Relaxed structures from a DFT study of the reaction O-H* + O-ZnEt* → (O)2Zn* + C2H6 (later ligand exchange; following O-H* + ZnEt2 → O-ZnEt* + C2H6; the grafted Zn is bonded to two O and one OH of the surface) on hydroxylated monoclinic HfO2(001), with 7.6 bridging OH per nm²

They can include metastable forms, forms that only their symmetry keeps from distorting, and reference structures, such as a clean host or a free molecule. Many lattices were held, and may come from another functional. Learned potentials proposed many of the starting structures, and made any amorphous part.

A slab (2 C, 20 H, 32 Hf, 72 O and 1 Zn atoms), relaxed in r2SCAN+rVV10 with the first 36 atoms held:
127
Lattice="10.179 0 0 0 10.3684 0 0 0 27.5" pbc="T T F"
H 3.292 1.962 6
H 8.381 1.962 6.001
H 3.289 7.146 6
H 8.379 7.145 6
O 3.831 1.323 6.473
O 8.92 1.323 6.473
O 3.829 6.508 6.472
O 8.919 6.507 6.472
H 0.565 0.193 6.641
H 5.654 0.192 6.641
H 0.564 5.377 6.64
H 5.653 5.374 6.643
O 4.339 3.886 6.775
O 9.429 3.885 6.775
O 4.34 9.069 6.774
O 9.429 9.069 6.774
O 1.188 0.791 7.1
O 6.277 0.791 7.099
O 1.187 5.975 7.099
O 6.276 5.973 7.1
Hf 2.993 4.966 7.691
Hf 8.083 4.966 7.691
Hf 2.994 10.15 7.691
Hf 8.083 10.15 7.691
Hf 5.069 2.405 7.925
Hf 10.159 2.406 7.924
Hf 5.069 7.59 7.924
Hf 10.158 7.59 7.924
O 1.733 3.438 8.218
O 6.823 3.437 8.218
O 1.733 8.621 8.218
O 6.823 8.621 8.218
O 3.591 1.225 9.029
O 8.681 1.225 9.029
O 3.591 6.409 9.028
O 8.681 6.409 9.028
O 4.033 3.885 9.306
O 9.123 3.888 9.307
O 4.034 9.072 9.307
O 9.121 9.072 9.313
O 0.812 1.645 9.832
O 5.902 1.644 9.828
O 0.813 6.831 9.828
O 5.903 6.829 9.826
Hf 2.464 2.771 10.196
Hf 7.552 2.771 10.195
Hf 2.462 7.958 10.196
Hf 7.55 7.957 10.198
Hf 4.699 5.399 10.648
Hf 9.786 5.405 10.649
Hf 4.697 0.218 10.651
Hf 9.787 0.218 10.657
O 1.297 4.263 10.935
O 6.386 4.256 10.939
O 1.295 9.445 10.943
O 6.391 9.451 10.94
O 3.13 1.327 11.593
O 8.216 1.332 11.6
O 3.128 6.511 11.593
O 8.217 6.515 11.591
O 3.62 3.837 11.865
O 8.71 3.844 11.866
O 3.618 9.024 11.864
O 8.706 9.027 11.886
O 0.357 0.903 12.529
O 5.455 0.908 12.523
O 0.356 6.089 12.524
O 5.452 6.086 12.509
Hf 2.048 4.942 12.807
Hf 7.147 4.954 12.809
Hf 2.056 10.133 12.815
Hf 7.141 10.135 12.814
Hf 4.281 2.396 13.266
Hf 9.372 2.408 13.261
Hf 4.272 7.567 13.252
Hf 9.368 7.578 13.274
O 0.864 3.495 13.607
O 5.945 3.519 13.629
O 0.849 8.701 13.624
O 5.945 8.685 13.594
O 2.727 1.272 14.157
O 7.797 1.281 14.175
O 2.692 6.457 14.158
O 7.801 6.452 14.155
O 3.168 3.938 14.423
O 8.26 3.946 14.434
O 3.172 9.115 14.426
O 8.248 9.122 14.472
O 10.089 1.755 15.245
O 4.998 6.895 15.205
O 5.013 1.761 15.259
O 10.09 6.945 15.256
Hf 1.693 2.743 15.531
Hf 6.755 2.793 15.518
Hf 1.678 7.949 15.529
Hf 6.677 8.011 15.535
Hf 3.79 0.174 15.789
Hf 8.861 0.229 15.756
Hf 3.728 5.392 15.774
Hf 8.807 5.443 15.782
O 0.453 4.384 16.303
O 5.558 4.403 16.328
O 5.523 9.518 16.294
O 0.462 9.584 16.316
O 2.388 1.265 16.687
O 7.53 1.333 16.741
O 2.403 6.486 16.708
O 7.504 6.584 16.715
H 1.069 4.97 16.787
H 6.163 4.98 16.832
H 1.098 10.195 16.754
O 2.904 3.839 16.975
O 7.965 3.897 16.989
O 2.876 9.035 16.998
O 7.968 9.152 17.111
H 3.43 3.217 17.491
H 8.518 3.264 17.455
H 3.404 8.378 17.46
H 8.45 8.446 17.558
Zn 6.437 10.357 17.875
H 3.94 1.666 18.727
H 5.398 2.682 18.764
C 4.84 1.907 19.307
C 5.694 0.653 19.546
H 5.097 10.257 20.053
H 6.523 0.892 20.222
H 4.494 2.364 20.243

A slab (2 C, 20 H, 32 Hf, 72 O and 1 Zn atoms), relaxed in r2SCAN+rVV10 with the first 36 atoms held:
127
Lattice="10.179 0 0 0 10.3684 0 0 0 27.5" pbc="T T F"
H 3.292 1.962 6
H 8.381 1.962 6.001
H 3.289 7.146 6
H 8.379 7.145 6
O 3.831 1.323 6.473
O 8.92 1.323 6.473
O 3.829 6.508 6.472
O 8.919 6.507 6.472
H 0.565 0.193 6.641
H 5.654 0.192 6.641
H 0.564 5.377 6.64
H 5.653 5.374 6.643
O 4.339 3.886 6.775
O 9.429 3.885 6.775
O 4.34 9.069 6.774
O 9.429 9.069 6.774
O 1.188 0.791 7.1
O 6.277 0.791 7.099
O 1.187 5.975 7.099
O 6.276 5.973 7.1
Hf 2.993 4.966 7.691
Hf 8.083 4.966 7.691
Hf 2.994 10.15 7.691
Hf 8.083 10.15 7.691
Hf 5.069 2.405 7.925
Hf 10.159 2.406 7.924
Hf 5.069 7.59 7.924
Hf 10.158 7.59 7.924
O 1.733 3.438 8.218
O 6.823 3.437 8.218
O 1.733 8.621 8.218
O 6.823 8.621 8.218
O 3.591 1.225 9.029
O 8.681 1.225 9.029
O 3.591 6.409 9.028
O 8.681 6.409 9.028
O 4.033 3.885 9.306
O 9.122 3.888 9.308
O 4.033 9.072 9.307
O 9.121 9.072 9.314
O 0.812 1.645 9.831
O 5.904 1.642 9.826
O 0.813 6.83 9.827
O 5.904 6.828 9.825
Hf 2.464 2.772 10.197
Hf 7.551 2.772 10.194
Hf 2.462 7.959 10.196
Hf 7.55 7.958 10.198
Hf 4.698 5.4 10.648
Hf 9.786 5.406 10.649
Hf 4.696 0.218 10.651
Hf 9.787 0.219 10.656
O 1.297 4.265 10.935
O 6.385 4.256 10.941
O 1.295 9.445 10.943
O 6.388 9.448 10.944
O 3.13 1.328 11.593
O 8.216 1.332 11.599
O 3.128 6.512 11.592
O 8.218 6.516 11.591
O 3.62 3.838 11.867
O 8.71 3.845 11.867
O 3.618 9.025 11.866
O 8.704 9.028 11.886
O 0.358 0.905 12.528
O 5.457 0.913 12.52
O 0.357 6.091 12.523
O 5.455 6.093 12.508
Hf 2.048 4.944 12.807
Hf 7.147 4.956 12.809
Hf 2.055 10.134 12.816
Hf 7.14 10.137 12.815
Hf 4.281 2.396 13.267
Hf 9.373 2.409 13.26
Hf 4.274 7.569 13.255
Hf 9.366 7.578 13.274
O 0.865 3.496 13.604
O 5.943 3.523 13.631
O 0.848 8.702 13.624
O 5.94 8.695 13.607
O 2.726 1.272 14.158
O 7.798 1.283 14.176
O 2.695 6.458 14.158
O 7.8 6.453 14.155
O 3.168 3.938 14.426
O 8.259 3.947 14.434
O 3.17 9.116 14.429
O 8.247 9.123 14.474
O 10.09 1.753 15.245
O 4.999 6.897 15.211
O 5.016 1.756 15.255
O 10.089 6.945 15.254
Hf 1.692 2.743 15.528
Hf 6.757 2.791 15.517
Hf 1.677 7.948 15.527
Hf 6.675 8.02 15.547
Hf 3.792 0.173 15.794
Hf 8.861 0.228 15.758
Hf 3.729 5.393 15.776
Hf 8.804 5.445 15.782
O 0.449 4.383 16.298
O 5.551 4.392 16.337
O 5.522 9.526 16.321
O 0.462 9.583 16.317
O 2.405 1.277 16.692
O 7.525 1.329 16.743
O 2.401 6.485 16.706
O 7.502 6.587 16.716
H 1.063 4.965 16.788
H 1.095 10.182 16.773
H 6.156 4.959 16.852
O 2.893 3.845 16.982
O 7.963 3.897 16.987
O 2.869 9.032 16.997
O 7.976 9.15 17.11
H 3.41 3.2 17.473
H 8.515 3.268 17.46
H 3.398 8.377 17.461
H 8.463 8.446 17.552
Zn 6.448 10.365 17.906
H 3.949 1.502 19.096
H 3.708 10.183 19.487
C 5.795 0.464 19.678
C 4.284 0.702 19.766
H 6.334 1.365 19.995
H 6.089 10.048 20.385
H 3.969 0.987 20.778

A slab (2 C, 20 H, 32 Hf, 72 O and 1 Zn atoms), relaxed in r2SCAN+rVV10 with the first 36 atoms held:
127
Lattice="10.179 0 0 0 10.3684 0 0 0 27.5" pbc="T T F"
H 3.292 1.962 6
H 8.381 1.962 6.001
H 3.289 7.146 6
H 8.379 7.145 6
O 3.831 1.323 6.473
O 8.92 1.324 6.473
O 3.829 6.508 6.472
O 8.919 6.507 6.472
H 0.565 0.193 6.641
H 5.654 0.192 6.641
H 0.564 5.377 6.64
H 5.653 5.374 6.643
O 4.339 3.886 6.775
O 9.429 3.885 6.775
O 4.34 9.07 6.774
O 9.429 9.07 6.774
O 1.188 0.791 7.1
O 6.277 0.791 7.099
O 1.187 5.975 7.099
O 6.276 5.973 7.1
Hf 2.993 4.966 7.691
Hf 8.083 4.966 7.691
Hf 2.994 10.15 7.691
Hf 8.083 10.15 7.691
Hf 5.069 2.406 7.925
Hf 10.158 2.406 7.924
Hf 5.069 7.59 7.924
Hf 10.158 7.59 7.924
O 1.733 3.438 8.218
O 6.823 3.437 8.218
O 1.733 8.621 8.218
O 6.823 8.621 8.218
O 3.591 1.225 9.029
O 8.681 1.225 9.029
O 3.592 6.409 9.028
O 8.681 6.409 9.028
O 4.032 3.887 9.313
O 9.124 3.888 9.307
O 4.034 9.072 9.307
O 9.123 9.069 9.306
O 0.814 1.645 9.827
O 5.903 1.647 9.829
O 0.814 6.827 9.828
O 5.901 6.83 9.833
Hf 2.461 2.773 10.198
Hf 7.553 2.774 10.196
Hf 2.463 7.955 10.194
Hf 7.553 7.955 10.196
Hf 4.697 0.22 10.649
Hf 9.788 0.215 10.648
Hf 4.697 5.402 10.657
Hf 9.786 5.402 10.65
O 1.3 4.265 10.941
O 6.385 4.261 10.942
O 1.296 9.439 10.94
O 6.387 9.446 10.936
O 3.128 1.33 11.591
O 8.218 1.326 11.593
O 3.128 6.516 11.6
O 8.22 6.511 11.594
O 3.616 3.842 11.883
O 8.708 3.839 11.864
O 3.622 9.027 11.866
O 8.709 9.021 11.868
O 0.363 0.901 12.51
O 5.447 0.903 12.525
O 0.367 6.093 12.523
O 5.447 6.086 12.53
Hf 7.145 4.948 12.815
Hf 2.052 4.951 12.814
Hf 2.058 10.138 12.809
Hf 7.138 10.125 12.808
Hf 4.278 2.392 13.273
Hf 9.364 2.383 13.253
Hf 4.284 7.592 13.261
Hf 9.37 7.579 13.267
O 0.854 3.503 13.598
O 5.939 3.514 13.621
O 0.853 8.706 13.631
O 5.955 8.678 13.607
O 2.711 1.267 14.154
O 7.785 1.271 14.158
O 2.71 6.466 14.176
O 7.814 6.455 14.16
O 8.261 3.929 14.423
O 3.171 9.129 14.432
O 8.258 9.12 14.427
O 3.16 3.938 14.468
O 10.089 1.711 15.208
O 5.003 6.937 15.249
O 5 1.76 15.253
O 10.106 6.942 15.254
Hf 1.588 2.83 15.541
Hf 6.769 2.759 15.524
Hf 6.783 7.927 15.533
Hf 1.668 7.976 15.513
Hf 8.82 0.207 15.776
Hf 3.717 0.258 15.781
Hf 3.774 5.408 15.756
Hf 8.883 5.356 15.788
O 0.434 4.339 16.299
O 5.554 4.397 16.312
O 0.466 9.576 16.333
O 5.542 9.568 16.302
O 7.489 1.296 16.706
O 2.415 1.398 16.715
O 2.439 6.514 16.742
O 7.507 6.465 16.699
H 6.187 4.992 16.772
H 1.071 10.145 16.847
H 6.157 10.159 16.781
O 7.959 3.847 16.987
O 7.989 9.029 16.983
O 2.877 9.077 16.984
O 2.884 3.964 17.101
H 8.476 3.208 17.486
H 3.369 3.26 17.546
H 3.429 8.447 17.456
H 8.507 8.377 17.466
Zn 1.345 5.21 17.873
H 8.727 5.005 19.369
C 0.647 5.558 19.655
H 0.454 6.633 19.75
H 9.735 3.682 19.946
C 9.57 4.763 20.023
H 1.453 5.344 20.369
H 9.246 4.961 21.052

A slab (2 C, 20 H, 32 Hf, 72 O and 1 Zn atoms), relaxed in r2SCAN+rVV10 with the first 36 atoms held:
127
Lattice="10.179 0 0 0 10.3684 0 0 0 27.5" pbc="T T F"
H 3.292 1.962 6
H 8.381 1.962 6.001
H 3.289 7.146 6
H 8.379 7.145 6
O 3.831 1.323 6.473
O 8.92 1.324 6.473
O 3.829 6.508 6.472
O 8.919 6.507 6.472
H 0.565 0.193 6.641
H 5.654 0.192 6.641
H 0.564 5.377 6.64
H 5.653 5.374 6.643
O 4.339 3.886 6.775
O 9.429 3.885 6.775
O 4.34 9.07 6.774
O 9.429 9.07 6.774
O 1.188 0.791 7.1
O 6.277 0.791 7.099
O 1.187 5.975 7.099
O 6.276 5.973 7.1
Hf 2.993 4.966 7.691
Hf 8.083 4.966 7.691
Hf 2.994 10.15 7.691
Hf 8.083 10.15 7.691
Hf 5.069 2.406 7.925
Hf 10.158 2.406 7.924
Hf 5.069 7.59 7.924
Hf 10.158 7.59 7.924
O 1.733 3.438 8.218
O 6.823 3.437 8.218
O 1.733 8.621 8.218
O 6.823 8.621 8.218
O 3.591 1.225 9.029
O 8.681 1.225 9.029
O 3.592 6.409 9.028
O 8.681 6.409 9.028
O 4.034 3.89 9.303
O 9.123 3.888 9.306
O 4.031 9.07 9.306
O 9.124 9.071 9.305
O 0.816 1.64 9.821
O 5.898 1.653 9.835
O 0.815 6.823 9.826
O 5.897 6.838 9.838
Hf 2.463 2.774 10.191
Hf 7.554 2.774 10.199
Hf 2.462 7.955 10.198
Hf 7.556 7.955 10.196
Hf 4.699 0.212 10.648
Hf 9.787 0.22 10.648
Hf 4.696 5.401 10.655
Hf 9.782 5.402 10.654
O 1.288 4.254 10.948
O 6.393 4.276 10.927
O 1.293 9.437 10.945
O 6.396 9.451 10.927
O 3.129 1.325 11.586
O 8.219 1.324 11.593
O 3.123 6.514 11.607
O 8.215 6.511 11.597
O 3.613 3.836 11.845
O 8.711 3.84 11.866
O 3.618 9.02 11.869
O 8.715 9.016 11.866
O 0.372 0.919 12.506
O 5.44 0.877 12.527
O 0.364 6.104 12.522
O 5.429 6.067 12.55
Hf 7.142 4.944 12.809
Hf 2.054 4.957 12.804
Hf 2.057 10.144 12.806
Hf 7.144 10.129 12.803
Hf 4.279 2.394 13.243
Hf 9.38 2.395 13.274
Hf 4.278 7.586 13.283
Hf 9.365 7.581 13.271
O 0.845 3.548 13.647
O 5.963 3.472 13.571
O 0.846 8.71 13.641
O 5.958 8.668 13.595
O 2.709 1.29 14.149
O 7.788 1.273 14.154
O 2.685 6.463 14.209
O 7.805 6.46 14.164
O 3.202 3.942 14.378
O 8.247 3.931 14.424
O 3.162 9.148 14.427
O 8.256 9.123 14.422
O 10.087 1.723 15.213
O 4.978 1.785 15.255
O 10.112 6.924 15.295
O 4.967 6.992 15.277
Hf 6.756 2.753 15.511
Hf 6.755 7.95 15.528
Hf 1.664 8.004 15.523
Hf 1.66 2.818 15.553
Hf 3.772 5.343 15.746
Hf 8.831 0.215 15.765
Hf 3.716 0.263 15.778
Hf 8.827 5.361 15.785
O 5.607 4.464 16.193
O 0.478 9.597 16.34
O 5.564 9.607 16.29
O 0.278 4.252 16.389
H 6.219 5.104 16.63
O 2.295 1.272 16.683
O 7.487 1.292 16.7
O 7.465 6.472 16.71
H 6.184 10.224 16.735
H 1.107 10.277 16.695
O 2.456 6.577 16.814
O 2.86 3.938 16.906
O 7.901 3.849 17.014
O 7.999 9.03 16.979
O 2.93 9.071 16.983
H 8.52 3.191 17.348
H 3.527 8.405 17.335
H 8.543 8.362 17.406
Zn 1.488 5.123 17.548
H 0.381 2.708 18.805
H 0.108 5.273 19.09
H 1.777 4.657 19.583
C 0.164 3.197 19.759
C 0.688 4.625 19.78
H 9.263 3.177 19.917
H 0.639 2.604 20.543
H 0.574 5.12 20.748

A slab (14 H, 32 Hf, 72 O and 1 Zn atoms), relaxed in r2SCAN+rVV10 with the first 36 atoms held:
119
Lattice="10.179 0 0 0 10.3684 0 0 0 27.5" pbc="T T F"
H 3.292 1.962 6
H 8.381 1.962 6.001
H 3.289 7.146 6
H 8.379 7.145 6
O 3.831 1.323 6.473
O 8.92 1.324 6.473
O 3.829 6.508 6.472
O 8.919 6.507 6.472
H 0.565 0.193 6.641
H 5.654 0.192 6.641
H 0.564 5.377 6.64
H 5.653 5.374 6.643
O 4.339 3.886 6.775
O 9.429 3.885 6.775
O 4.34 9.07 6.774
O 9.429 9.07 6.774
O 1.188 0.791 7.1
O 6.277 0.791 7.099
O 1.187 5.975 7.099
O 6.276 5.973 7.1
Hf 2.993 4.966 7.691
Hf 8.083 4.966 7.691
Hf 2.994 10.15 7.691
Hf 8.083 10.15 7.691
Hf 5.069 2.406 7.925
Hf 10.158 2.406 7.924
Hf 5.069 7.59 7.924
Hf 10.158 7.59 7.924
O 1.733 3.438 8.218
O 6.823 3.437 8.218
O 1.733 8.621 8.218
O 6.823 8.621 8.218
O 3.591 1.225 9.029
O 8.681 1.225 9.029
O 3.592 6.409 9.028
O 8.681 6.409 9.028
O 4.038 3.888 9.312
O 9.119 3.887 9.327
O 4.034 9.066 9.303
O 9.121 9.069 9.306
O 0.817 1.648 9.818
O 5.906 1.648 9.819
O 0.81 6.832 9.828
O 5.904 6.83 9.826
Hf 2.455 2.785 10.194
Hf 7.541 2.783 10.207
Hf 2.465 7.952 10.194
Hf 7.555 7.954 10.194
Hf 4.702 0.213 10.637
Hf 9.784 0.226 10.639
Hf 4.713 5.4 10.657
Hf 9.789 5.408 10.662
O 1.306 4.284 10.932
O 6.412 4.285 10.946
O 1.292 9.44 10.929
O 6.39 9.439 10.931
O 3.13 1.333 11.582
O 8.222 1.346 11.593
O 3.143 6.516 11.601
O 8.223 6.524 11.608
O 3.614 3.851 11.877
O 8.712 3.868 11.937
O 3.616 9.028 11.867
O 8.71 9.035 11.873
O 0.362 0.912 12.484
O 5.461 0.908 12.478
O 0.378 6.107 12.522
O 5.47 6.095 12.528
Hf 2.063 4.966 12.825
Hf 2.041 10.126 12.795
Hf 7.14 10.125 12.813
Hf 7.163 4.969 12.866
Hf 4.257 2.361 13.219
Hf 9.368 2.377 13.268
Hf 4.287 7.576 13.264
Hf 9.365 7.594 13.26
O 0.891 3.476 13.547
O 5.938 3.494 13.539
O 0.863 8.699 13.631
O 5.935 8.716 13.628
O 2.697 1.244 14.14
O 7.79 1.253 14.15
O 2.735 6.451 14.187
O 7.834 6.487 14.188
O 3.174 9.112 14.439
O 3.204 3.913 14.49
O 8.268 9.129 14.465
O 8.223 3.955 14.621
O 5.025 1.628 15.117
O 10.165 1.628 15.127
O 5.034 6.918 15.218
O 10.158 6.911 15.214
Hf 1.615 2.789 15.476
Hf 6.622 2.804 15.462
Hf 1.718 7.953 15.496
Hf 6.772 7.963 15.54
Hf 3.707 0.241 15.775
Hf 8.79 0.309 15.795
Hf 3.955 5.306 15.806
Hf 8.939 5.501 15.9
O 0.38 4.196 16.168
O 5.574 4.253 16.305
O 0.407 9.516 16.321
O 5.477 9.529 16.373
O 2.501 1.451 16.726
O 7.665 1.651 16.715
O 7.515 6.586 16.744
O 2.537 6.511 16.76
H 0.989 9.998 16.931
O 2.821 9.085 17.005
O 7.887 9.208 17.044
H 6.054 9.942 17.036
O 2.862 4.011 17.204
H 3.392 8.444 17.441
H 8.432 8.557 17.496
H 3.2 3.202 17.612
Zn 1.319 5.245 17.559
O 9.688 5.674 17.957
H 9.276 6.317 18.54

A slab (14 H, 32 Hf, 72 O and 1 Zn atoms), relaxed in r2SCAN+rVV10 with the first 36 atoms held:
119
Lattice="10.179 0 0 0 10.3684 0 0 0 27.5" pbc="T T F"
H 3.292 1.962 6
H 8.381 1.962 6.001
H 3.289 7.146 6
H 8.379 7.145 6
O 3.831 1.323 6.473
O 8.92 1.324 6.473
O 3.829 6.508 6.472
O 8.919 6.507 6.472
H 0.565 0.193 6.641
H 5.654 0.192 6.641
H 0.564 5.377 6.64
H 5.653 5.374 6.643
O 4.339 3.886 6.775
O 9.429 3.885 6.775
O 4.34 9.07 6.774
O 9.429 9.07 6.774
O 1.188 0.791 7.1
O 6.277 0.791 7.099
O 1.187 5.975 7.099
O 6.276 5.973 7.1
Hf 2.993 4.966 7.691
Hf 8.083 4.966 7.691
Hf 2.994 10.15 7.691
Hf 8.083 10.15 7.691
Hf 5.069 2.406 7.925
Hf 10.158 2.406 7.924
Hf 5.069 7.59 7.924
Hf 10.158 7.59 7.924
O 1.733 3.438 8.218
O 6.823 3.437 8.218
O 1.733 8.621 8.218
O 6.823 8.621 8.218
O 3.591 1.225 9.029
O 8.681 1.225 9.029
O 3.592 6.409 9.028
O 8.681 6.409 9.028
O 4.033 3.89 9.303
O 9.124 3.888 9.308
O 4.031 9.069 9.307
O 9.125 9.071 9.306
O 0.817 1.637 9.819
O 5.898 1.654 9.836
O 0.817 6.82 9.825
O 5.897 6.838 9.839
Hf 2.463 2.773 10.191
Hf 7.554 2.774 10.2
Hf 2.461 7.954 10.198
Hf 7.556 7.954 10.196
Hf 4.7 0.212 10.648
Hf 9.786 0.221 10.648
Hf 4.696 5.401 10.654
Hf 9.782 5.402 10.655
O 6.395 4.278 10.926
O 1.288 9.433 10.949
O 6.399 9.452 10.925
O 1.281 4.246 10.956
O 3.128 1.323 11.585
O 8.219 1.324 11.592
O 3.122 6.513 11.607
O 8.214 6.511 11.599
O 3.611 3.835 11.841
O 8.711 3.841 11.87
O 3.616 9.022 11.867
O 8.717 9.014 11.869
O 0.374 0.928 12.503
O 5.439 0.875 12.525
O 0.367 6.111 12.519
O 5.428 6.067 12.55
Hf 7.142 4.944 12.811
Hf 2.053 4.956 12.805
Hf 2.054 10.146 12.804
Hf 7.145 10.129 12.802
Hf 4.277 2.393 13.239
Hf 9.381 2.398 13.278
Hf 4.278 7.588 13.279
Hf 9.362 7.577 13.275
O 5.965 3.467 13.562
O 5.956 8.672 13.592
O 0.834 3.567 13.672
O 0.837 8.715 13.651
O 2.701 1.293 14.148
O 7.791 1.274 14.151
O 2.683 6.463 14.208
O 7.804 6.461 14.168
O 3.207 3.939 14.372
O 8.244 3.932 14.429
O 3.159 9.15 14.422
O 8.255 9.122 14.425
O 10.086 1.719 15.211
O 4.975 1.783 15.245
O 10.125 6.896 15.308
O 4.963 6.999 15.268
Hf 6.754 2.743 15.505
Hf 1.662 8.018 15.521
Hf 6.75 7.957 15.53
Hf 1.658 2.804 15.562
Hf 3.782 5.346 15.731
Hf 8.828 0.213 15.77
Hf 3.721 0.261 15.775
Hf 8.798 5.361 15.803
O 5.598 4.461 16.171
O 0.474 9.595 16.346
O 5.562 9.61 16.292
O 0.21 4.203 16.464
O 2.308 1.277 16.681
O 7.476 1.283 16.694
H 6.199 5.078 16.651
O 7.447 6.48 16.713
H 6.183 10.227 16.738
H 1.1 10.26 16.726
O 2.488 6.61 16.823
O 2.827 3.966 16.884
O 7.849 3.845 17.01
O 7.997 9.029 16.978
O 2.923 9.083 16.976
H 8.466 3.22 17.402
Zn 1.443 5.189 17.41
H 3.495 8.417 17.37
H 8.516 8.369 17.444
